DFT (r2SCAN) gives CuScMg2 (P4mm) an electron-phonon resistivity at 300 K of 11 μΩ cm.

WC gives GaMgPt2 (P4/mmm) (at the lattice parameters of Pt2AgGa) a DOS within ~0.2 eV of E_F of 0.253 states/eV per atom and an average electron speed at the Fermi level of 8.584 10⁵ m/s.